Calculations on a surface Mo atom (bonded to 10 Mo, and to N of the adsorbate; level with the adsorbate-free surface's top heavy atom) beside intact adsorbed trisilylamine on bare (110)-oriented molybdenum surface (0.89 nm⁻² coverage) with r²SCAN on r²SCAN+rVV10 geometries (remark: partly dissociated, with a bond stretched by over 18%; at best metastable, as a reacted form is lower) yield a ground-state q_Bader(Mo) of 0.32 e and a q_Bader(Mo) with the core hole (hole charge included) of -0.18 e.